C at the Σ11 (113)[1-10] symmetric tilt grain boundary in fcc Au, one solute atom per 0.71 nm² by GGA-PBEsol (remark: the same calculation in r2SCAN missed its lab check) → solute trapping energy at the most stable trap site relative to an interstitial site in bulk Au, negative if trapped -0.72 eV